With PET-MAD-S 1.6 (machine-learned potential), we obtain for SrHfRu4Si4 in C2/m, No. 12 (+0.8% equibiaxial strain in (010)) a volume of 16 Å³/atom.
Calculations on Te3SeO12 in P4/m, No. 83 (at p = 10 GPa) with r²SCAN yield a volume of 12 Å³/atom.